DFT results

1. bare wurtzite ZnO(10-10), O atom (bonded to C, and to Zn of the surface) of intact adsorbed HCOOH, coverage 0.75 per nm²: PBEsol ΔSCF on r2SCAN+rVV10 geometries (remark: at best metastable, as a reacted form is lower) BE(O 1s) relative to E<sub>vac</sub> of the surface prior to adsorption (single-line experimental calibration) 536.19 eV, oxygen 1s core-electron binding energy shift (ΔCEBE) from the same level in the substrate 0.58 eV
2. bare monoclinic HfO2(001), surface O atom (bonded to 2 Hf, and to Al of the adsorbate; level with the adsorbate-free surface's top heavy atom) beside intact adsorbed AlMe3, coverage 0.95 per nm²: HSE06 ΔSCF on r2SCAN+rVV10 geometries (remark: its lab check passed, but had no case like this; the surface is metastable, as it has a lower form; at best metastable, as a reacted form is lower) BE(O 1s) relative to E<sub>vac</sub> of the surface prior to adsorption (single-line experimental calibration) 535.92 eV, oxygen 1s core-electron binding energy shift (ΔCEBE) from the same level in the substrate -0.13 eV
3. bare diamond(100), with symmetric dimers (2×1), O atom (in OH; bonded to H, and to C of the surface) of reacted H2O (split into OH (on C) and H (on C)), 0.99 nm⁻² coverage: PBEsol ΔSCF on r2SCAN+rVV10 geometries (remark: other products may be lower) BE(O 1s) relative to E<sub>vac</sub> of the surface prior to adsorption (single-line experimental calibration) 538.12 eV
4. dried amorphous SiO2, with strained, exposed Si and 1.4 free OH per nm², O atom (bonded to C and Si; one of 2 alike) of intact adsorbed SiPh(OMe)3, coverage 0.69 per nm²: HSE06 ΔSCF on r2SCAN+rVV10 geometries (remark: its lab check passed, but had no case like this; one small patch, and a learned potential made the glass; the surface is metastable, as it has a lower form; at best metastable, as a reacted form is lower) BE(O 1s) relative to E<sub>vac</sub> of the surface prior to adsorption (single-line experimental calibration) 538.80 eV, oxygen 1s core-electron binding energy shift (ΔCEBE) from the same level in the substrate 0.64 eV
5. a-Al<sub>2</sub>O<sub>3</sub> (7.2 OH/nm²), surface O atom (bonded to Al, and to Ti of the adsorbate; 0.1 Å below the adsorbate-free surface's top heavy atom) beside the adsorbed product of the step O-H* + TiCl4 → O-TiCl3* + HCl, 0.90 nm⁻² coverage: r2SCAN ΔSCF on r2SCAN+rVV10 geometries (remark: its lab check passed, but had no case like this; one small patch, and a learned potential made the glass; the surface is metastable, as it has a lower form; the product may have lower forms) BE(O 1s) relative to E<sub>vac</sub> of the surface prior to adsorption (single-line experimental calibration) 536.01 eV, oxygen 1s core-electron binding energy shift (ΔCEBE) from the same level in the substrate -0.02 eV, initial-state part of BE(O 1s) − BE(substrate O 1s) 0.58 eV, final-state (screening) contribution to the O 1s binding energy shift from the substrate line -0.60 eV
6. bare Cu2O(111), surface O atom (bonded to 3 Cu, and to Zn of the adsorbate; 0.3 Å below the adsorbate-free surface's top heavy atom) beside reacted ZnEt2 (split into C2H5Zn (on Cu and O) and C2H5O (with O from the slab, with no bond to the surface)), coverage 0.81 per nm²: PBEsol ΔSCF on r2SCAN+rVV10 geometries (remark: its lab check passed, but had no case like this; another termination may be more stable; the surface is metastable, as it has a lower form; includes a rearrangement of the slab; other products may be lower) BE(O 1s) relative to E<sub>vac</sub> of the surface prior to adsorption (single-line experimental calibration) 535.78 eV, oxygen 1s core-electron binding energy shift (ΔCEBE) from the same level in the substrate -0.23 eV
7. adsorbate-free hexagonal La<sub>2</sub>O<sub>3</sub>(0001), surface O atom (bonded to 3 La, and to Si of the adsorbate; 0.7 Å above the adsorbate-free surface's top heavy atom; one of 2 alike) beside reacted Si2Cl6 (split into Cl4Si2 (on La and O) and 2 × Cl (on La)), 0.83 nm⁻² coverage: PBEsol ΔSCF on r2SCAN+rVV10 geometries (remark: its lab check passed, but had no case like this; other products may be lower; a little less sure, as it converged slowly) BE(O 1s) relative to E<sub>vac</sub> of the surface prior to adsorption (single-line experimental calibration) 535.42 eV
8. hydroxylated monoclinic ZrO2(-111), with 4.5 bridging OH per nm², surface O atom (bonded to Zr, and to Ti of the adsorbate; 0.8 Å above the adsorbate-free surface's top heavy atom) beside the adsorbed product of the step O-H* + TiCl4 → O-TiCl3* + HCl, coverage 0.75 per nm²: r2SCAN ΔSCF on r2SCAN+rVV10 geometries (remark: its lab check passed, but had no case like this; the product may have lower forms) BE(O 1s) relative to E<sub>vac</sub> of the surface prior to adsorption (single-line experimental calibration) 534.89 eV, oxygen 1s core-electron binding energy shift (ΔCEBE) from the same level in the substrate 0.23 eV, initial-state part of BE(O 1s) − BE(substrate O 1s) 0.29 eV, final-state (screening) contribution to the O 1s binding energy shift from the substrate line -0.06 eV
9. pristine copper (111) substrate, O atom (bonded to C and Sn, and to 2 Cu of the surface) of intact adsorbed Sn(OMe)4, 1.14 nm⁻² coverage: PBEsol ΔSCF on r2SCAN+rVV10 geometries (remark: its lab check passed, but had no case like this; partly dissociated, with a bond stretched by over 18%) binding energy of the O 1s photoemission line (zero at the Fermi level, calibrated using one measured line) 530.75 eV
10. amorphous InGaZnO4 with 6.9 OH per nm², surface O atom (bonded to Ga and In, and to Ti of the adsorbate; 0.4 Å below the adsorbate-free surface's top heavy atom) beside the adsorbed product of the step O-Ti(NMe2)3* + H2O → O-Ti(NMe2)2(OH)* + HNMe2 (earlier: Ti(NMe2)4 binds at O-H and loses NMe2 as HNMe2), coverage 0.86 per nm²: r2SCAN ΔSCF on r2SCAN+rVV10 geometries (remark: its lab check passed, but had no case like this; one small patch, and a learned potential made the glass; the surface is metastable, as it has a lower form; the product may have lower forms) BE(O 1s) relative to E<sub>vac</sub> of the surface prior to adsorption (single-line experimental calibration) 534.60 eV, oxygen 1s core-electron binding energy shift (ΔCEBE) from the same level in the substrate 0.06 eV, initial-state part of BE(O 1s) − BE(substrate O 1s) -0.11 eV, final-state (screening) contribution to the O 1s binding energy shift from the substrate line 0.17 eV